Computed values

Formula & System & Theory & Remark & Result \\
\hline
Co(0001) (clean surface) & ordered monolayer of the phosphonic acid C11H25O3P (R-PO(OH)2 → RPO3H* + ½ H2, R = undecyl), packing density 3.17 molecules/nm², 1 per supercell & optB88-vdW on rev-vdW-DF2 geometries & not checked against measurements; uncertain by about 0.2 μB & spin moment of the ferromagnetic slab after coating minus that before 0.1 μB per molecule \\
a-In-Ga-Zn-O (In:Ga:Zn = 1:1:2) containing an O_i defect & at a site where it rests at charge 0 as a peroxide ion, with O bonded to Ga at 1.90 Å, In at 2.47 Å, and O bonded to Ga at 1.89 Å, Zn at 2.03 Å & HISS & a learned potential made the glass; not checked against measurements, and a related check on crystals missed; a single hole may be bound too weakly; one site in one model; includes a lasting rearrangement of the glass; a lower form of another sort isn't counted & (-/2-) charge transition level below the CBM 2.33 eV; (-/2-) charge transition level above the VBM 1.14 eV \\